Computed values

| crystal | case | method | remark | binding energy relative to the free atom (positive = bound) [eV] |
|---|---|---|---|---|
| single Co adatom on Si0.5Ge0.5(100)-(2×1), with one H on each dimer atom | adsorbate–surface reactions permitted | r²SCAN+rVV10 | this method missed its lab check; an atom lies within the surface; it reacts with the surface, and a lower structure may well be missing | 3.25 |
| single W adatom on Si(100)-(2×1), with one NH2 and one H on each dimer, and every NH2 on the same side of the row | adsorbate–surface reactions permitted | PBEsol | the same calculation in r2SCAN+rVV10 missed its lab check; an atom lies within the surface; it reacts with the surface, and a lower structure may well be missing | 5.80 |
| single Cu adatom on Ru(0001), with a quarter layer of O in hcp hollows (2×2) | unreacted with the surface | RPBE | the same calculation in r2SCAN+rVV10 missed its lab check | 2.31 |
| lone ruthenium adatom on otherwise adsorbate-free β-Si3N4(0001) | unreacted with the surface | HSE06+D3(BJ)//r²SCAN+rVV10 | the same calculation in r2SCAN+rVV10 missed its lab check; the surface is metastable, as it has a lower form | 5.10 |
| single Ta adatom on a clean TiN(111) slab terminated by Ti | unreacted with the surface | RPBE | the same calculation in r2SCAN+rVV10 missed its lab check; the program warned about an electronic state; the slab's magnetism may be an artefact | 5.53 |
| single Ti adatom on bare wurtzite ZnO(10-10) | adsorbate–surface reactions permitted | rev-vdW-DF2 | the same calculation in r2SCAN+rVV10 missed its lab check; it reacts with the surface, and a lower structure may well be missing | 7.70 |
| isolated Mo adatom on single-layer WS2 | unreacted with the surface | rev-vdW-DF2 | the same calculation in r2SCAN+rVV10 missed its lab check | 1.01 |
| individual Sb adatom on a bare (-111)-oriented monoclinic HfO2 substrate | unreacted with the surface | PBEsol | the same calculation in r2SCAN+rVV10 missed its lab check | 1.27 |
| a single Mn adatom on monolayer WSe2 | unreacted with the surface | r²SCAN+rVV10 | this method missed its lab check | 0.53 |